First-principles data

1. AuNaS (Cmcm, orthorhombic): PET-OMAD-S (machine-learned potential) enthalpy of formation -0.62 eV/atom
2. gamma-MgH2 (Pbcn, orthorhombic): WC electron effective mass 0.52 mₑ
3. GeSc2HfO6 (P-6m2, hexagonal): LDA DOS within ~0.2 eV of E_F 0.163 states/eV per atom
4. Pd9AgBi2 (P4/mmm): vdW-DF-C09 (remark: doubtful: it includes the strain energy of another functional's geometry) enthalpy of formation -0.16 eV/atom